{"formula": "Al2NP", "sg": "R3m", "case": "-0.5% uniaxial deformation along [1-100]", "xc": "DFT-HSE06", "computed bandgap energy [eV]": 0.26}
{"formula": "InScAl2N4", "sg": "P3m1", "xc": "revPBE", "m_e* [m_0]": 0.29}